SCAN predicts that HfS7SeSn3 in R3m, No. 160 (-1.6% biaxial strain in the (0001) plane) has a directional harmonic mean hole mass ⟨1/m_h*⟩⁻¹ of 0.874 mₑ.